Simulation summary

PBEsol on rescaled r2SCAN geometries predicts that the bound N–vacancy pair, with the vacancy on the Al site, in AlV2C (space group P63/mmc, no. 194) (N coordination: 2 Al + 2 V) (remark: not checked against measurements) has an Eb of interstitial N to the vacancy (no ZPE, Eb > 0 for attraction) of 0.29 eV and an energy released when the vacancy captures an interstitial N atom (positive if exothermic, with r²SCAN zero-point correction) of 0.31 eV.

HSE06 on r2SCAN geometries predicts that an O atom (bonded to 4 In; 2.72 Å from the defect) at interstitial H (charge -1; as H on metal; nearest metals Ga at 1.8 Å, In at 1.9 Å, Zn at 3.0 Å, In at 3.4 Å and In at 3.4 Å) in amorphous In-Ga-Zn-O (In:Ga:Zn = 3:1:1) (remark: such values missed their lab check; a learned potential made the glass; usually not the lowest form at this charge) has an oxygen-17 quadrupolar coupling C_Q of 2.46 MHz.

hybrid DFT (HSE06) predicts that interstitial O near the interface of SiO2 on 4H-SiC(11-20) (7.4 Å into the 4H-SiC from interface 2, bonded to 1 C + 2 Si at charge +2, bonded to 4 Si at charge -2) (remark: one site in one model; this method missed its lab check; includes rebonding) has a vertical (+1 → 0) level relative to the valence band maximum of 4H-SiC of 2.07 eV, a relaxation energy after the vertical transition from charge +1 to 0 of 1.82 eV and a mass-weighted structural difference between the equilibrium geometries in charge states +1 and 0 of 18.0 amu^½ Å.

DFT (r2SCAN) predicts that Ca on Ga's site next to F on N's site in wurtzite GaN (space group P63mc) (charge +1, Cs symmetry, local vibrational mode: the only one, mainly a stretch of Ca-F, in a phonon gap) (remark: its lab check passed, but had no case like this) has a harmonic frequency ω of 413 cm⁻¹ and a harmonic wavenumber (⁴⁴Ca in place of ⁴⁰Ca at a Ca 2.21 Å from the defect's F) of 408 cm-1.

HSE06-D3(BJ)//r2SCAN+rVV10 predicts that the etch step (*O)2SiF2 + FNO(g) → (*O)SiF3 + *ONO (FNO breaking the Si-O back bond; once the site has reacted with 1 HF) on SiO2 (amorphous, F coverage 4.1 nm⁻²) (site: Si, initial bonds: F 1.56 Å, F 1.57 Å, O 1.60 Å, O 1.60 Å, bond broken: 1.60 Å, cell area: 1.45 nm²) (remark: r2SCAN+rVV10 missed its lab check on barriers; a lower path may exist; one patch of a glass that a learned potential made; one site of one small amorphous model; the surface is metastable, as it has a lower form) has an intrinsic activation barrier (referenced to the adsorbed reactants) of 0.42 eV, a transition-state energy minus the sum of the isolated reactant energies of 0.17 eV, an activation energy of the reverse reaction of 0.26 eV and an overall energy barrier (largest rise from any state to a later one) of 0.42 eV.

PW6B95-D3(BJ)//ωB97X-D3(BJ) gives the gas-phase ligand exchange Cu(iPr-amd) + SiCl4 → CuCl + SiCl3N(C(CH3)(NCH(CH3)2))(CH(CH3)2) (iPr-amd: N,N'-diisopropylacetamidinate) (remark: not checked against measurements) an enthalpy of reaction at 298 K of -64.8 kJ mol⁻¹.

rev-vdW-DF2 gives the dissociation of adsorbed cyclo[CH(O)CHCHCHCH] into adsorbed Cp and O on Rh(100) (remark: not checked against measurements) a reaction energy relative to isolated adsorbed species, without coadsorbate interactions of -0.80 eV.

rev-vdW-DF2 gives the Si2H6* → SiH3SiH2* + H* step on PtSi(011) with Si termination, axes b < a < c, and 5.1 F per nm² preadsorbed (1.58 nm² surface supercell) (remark: this method missed its lab check on clean surfaces' barriers; it may split as it lands) an activation energy from the adsorbed reactant of 0.36 eV.

r2SCAN ΔSCF on r2SCAN+rVV10 geometries predicts that a C atom (bonded to 3 H and N; one of 8 alike) of intact adsorbed Zr(NMe2)4 on fluorinated m-HfO2(-111) at a coverage of 18.3 F atoms nm⁻² (adsorbate coverage of 0.76 per nm²) (remark: its lab check passed, but had no case like this; the surface is metastable, as it has a lower form; a bond of the surface opens) has a C 1s BE (vs. E_vac of the adsorbate-free surface, one-point calibration to experiment) of 292.26 eV.

hybrid DFT (HSE06) gives the point defect Br_i in cubic CaF2 (in the most stable geometry along its diffusion pathway) (remark: not checked against measurements) a P_min (q = -1, EF at VBM), lowest principal value of the elastic dipole tensor Pij (P > 0 for expansion) of 16.8 eV, an intermediate principal value of the elastic dipole tensor (positive = expansive) for charge state -1, Fermi level at the VBM of 19.0 eV and a maximum principal elastic dipole, charge -1, EF − E_VBM = 0 (positive for expansion) of 27.3 eV.

hybrid DFT (HSE06) gives Os on Ti's site in rutile TiO2 (space group P42/mnm) (net spin 0 μB at charge +4 and 1 μB at charge +3) (remark: an unsure charge correction; depends on the cell's size; such values missed their lab check) an E(q = +4, Req of q = +3) − E(q = +4, Req of q = +4) of 0.82 eV, a SHR in charge state +4, from the geometry of charge state +3 of 23, a 1D effective phonon energy ħΩ, charge +4, +4/+3 CCD of 28 meV, an E(q = +3, Req of q = +4) − E(q = +3, Req of q = +3) of 0.83 eV, a SHR in charge state +3, from the geometry of charge state +4 of 24 and a 1D effective phonon energy ħΩ, charge +3, +4/+3 CCD of 27 meV.

r2SCAN+rVV10 gives a single silver adatom supported on monolayer HfSe2 in the 1T phase (remark: may depend on the cell and k-mesh) a nearest-neighbor Se distance at the saddle point of the minimum-barrier hop of 2.53 Å, a Δz from the clean surface's topmost atom, at the saddle point of the hop with the lowest activation energy of 1.54 Å, a net atomic charge from Bader analysis at the saddle of the easiest hop of 0.47 e and an abs(ms) of the adatom from Hirshfeld partitioning, saddle point of the lowest-barrier hop of 0.00 Bohr magnetons.

DFT (r2SCAN) predicts that the point defect Au_Zn in ZnO (spin magnetic moments of 1 and 0 μB in charge states +2 and +1, respectively) (remark: one charge would lose its carrier to a band; depends on the cell's size) has a generalised configuration coordinate offset ΔQ between the +2 and +1 charge states of 1.35 amu^½ Å and a maximum ionic displacement between the +2 and +1 charge states of 0.07 Å.

r2SCAN+rVV10 predicts that the reaction Bi(CH3)3(g) → Bi(CH3)2* + CH3* (dissociative adsorption; Bi(CH3)2 goes to the P atom and CH3 to the Ga atom) at two bonded surface atoms (bare Ga and bare P) on clean GaP(110) (1.25 nm² cell) (remark: not checked against measurements) has an energy change on reactant adsorption (adsorbed minus separated) of -0.97 eV and an energy change on forming the product from the separated reactants of -1.64 eV.

G0W0@ωB97X-D3(BJ)//ωB97X-D3(BJ) gives gaseous SbH(tBu)2 (name: bis(tert-butyl)hydridoantimony) (remark: not checked against measurements) an ionization energy of occupied level 14, counted from the highest, degenerate levels grouped of 18.0 eV, an ionization energy of occupied level 15, counted from the highest, degenerate levels grouped of 18.8 eV, an ionization energy of occupied level 16, counted from the highest, degenerate levels grouped of 22.3 eV and an ionization energy of occupied level 17, counted from the highest, degenerate levels grouped of 25.2 eV.

ωB97X-D3(BJ) gives the gas-phase oxidative addition Rh(C2H4)Cp + GeH4 → RhH(C2H4)(GeH3)Cp a germanium–hydrogen distance across the broken bond in the product of 2.28 Å, a Mayer bond index for the cleaved Ge-H bond in the product of 0.14, a Rh-Ge distance in the product (new bond) of 2.38 Å, a Mayer bond order between the newly bonded Rh and Ge atoms in the product of 0.84, a Rh-H distance in the product (new bond) of 1.55 Å and a Mayer bond order between the newly bonded Rh and H atoms in the product of 0.77.